DFT results

## vacant O site near the boundary between non-crystalline SiO₂ and non-crystalline InGaZnO₄ (model 2), 1.8 Å from interface 2 in a-SiO₂, coordinated by 1 In and 1 Si
DFT-r2SCAN results
remark: one site in one model; shallow levels aren't counted
equilibrium charge state over the entire bandgap of amorphous InGaZnO₄: 2 e

## V_O with added F near the a-Al₂O₃/a-InGaZnO₄ interface, at a depth of 2.0 Å in amorphous Al₂O₃ from interface 2
HISS results
remark: one site in one model; shallow levels aren't counted
equilibrium charge state over the entire bandgap of amorphous InGaZnO₄: 1 e